First-principles data

Within r2SCAN+rVV10, Hf₂PNSe (space group P2₁/m, #11) is found to have a density of 8.72 g/cm³, an energy above competing phases of 117 meV/atom, a cohesive energy of 6.42 eV/atom and a states at Fermi level of 0.10 per eV per atom.

Within r²SCAN, Ga₂C (space group C2, #5) is found to have a density of 5.29 g/cm³, an energy above competing phases of 30 meV/atom, a cohesive energy of 4.40 eV/atom and a states at Fermi level of 0.14 per eV per atom.

Sc2MoN (space group P4/mmm) was studied in r²SCAN, where its density equals 5.48 g/cm³, its energy above competing phases equals 31 meV/atom, its cohesive energy equals 5.69 eV/atom and its states at Fermi level equals 0.42 per eV per atom.

MoAu₃P₂ (space group P4/mmm, #123) was studied in r2SCAN+rVV10, where its density equals 13.17 g/cm³, its energy above competing phases equals 296 meV/atom, its cohesive energy equals 4.08 eV/atom and its states at Fermi level equals 0.37 per eV per atom.

Within r2SCAN+rVV10, H₆B₈O₁₅ (space group Aem2, #39) is found to have a density of 2.78 g/cm³, an energy above competing phases of 29 meV/atom and a cohesive energy of 5.80 eV/atom.

YAg₃PdO₄ (space group P1, #1) was studied in r²SCAN, where its density equals 6.87 g/cm³, its energy above competing phases equals 131 meV/atom and its cohesive energy equals 4.34 eV/atom.

AgNbS₂ (space group P6₃/mmc, #194) was studied in r2SCAN+rVV10, where its density equals 5.83 g/cm³, its cohesive energy equals 4.97 eV/atom and its states at Fermi level equals 0.097 per eV per atom.

BaTaAg (space group P4̄m2, #115) was studied in r²SCAN, where its density equals 7.85 g/cm³, its energy above competing phases equals 64 meV/atom, its cohesive energy equals 4.40 eV/atom and its states at Fermi level equals 0.94 per eV per atom.

Within r2SCAN+U, La2CuFeO6 (space group Pmn21) is found to have a density of 6.91 g/cm³ and an energy above competing phases of -3 meV/atom.

Within r²SCAN, Ti₂ReIr (space group Fm3̄m, #225) is found to have a density of 13.30 g/cm³, an energy above competing phases of -98 meV/atom, a cohesive energy of 6.85 eV/atom and a states at Fermi level of 0.18 per eV per atom.

Within r2SCAN+rVV10, LiYZn₂S₄ (space group P3̄m1, #164) is found to have a density of 3.67 g/cm³, an energy above competing phases of 74 meV/atom and a cohesive energy of 4.19 eV/atom.

Within r2SCAN+rVV10, Cs₂KMg₃P₃ (space group P4/nmm, #129) is found to have a density of 3.20 g/cm³, an energy above competing phases of 0 meV/atom and a cohesive energy of 2.88 eV/atom.